Calculated properties

At the DFT-r2SCAN level, the (110) surface of Sr3Al2Ge4 in C2/m (11.8 Å film) shows a surface formation energy of 0.80 J m⁻².

At the TM level, a (110)-oriented surface of HfMoSi4 (hafnium molybdenum silicide) in P4/mmm (slab thickness = 9.1 Å) shows a surface formation energy of 2.21 J m⁻².

At the DFT (LDA) level, the (110) intermetallic InAl5 surface in P4/mmm (slab thickness = 6.3 Å) (remark: doubtful: it includes the strain energy of another functional's geometry) shows a surface formation energy of 0.89 J m⁻².

At the DFT-r2SCAN level, the (110) intermetallic Hf2MoPd surface in P4/mmm (slab thickness = 7.0 Å) shows a surface formation energy of 2.22 J m⁻².